Simulation summary

Cu substituting for Si at the coincidence interface of Si-terminated CoSi2(111) with N-terminated WC-type TaN(0001), substituting on the most open Si site, one solute atom per 0.86 nm², matched at 7:12 surface cells, rotated by 10.9°, TaN strained by -2.2% and -2.2% by r2SCAN meta-GGA (remark: not checked against measurements; an idealized interface, with no sites tried inside the TaN; a lower structure may exist; the clean interface may be only metastable) → segregation energy from a substitutional site in bulk CoSi2 (negative if bound) -0.51 eV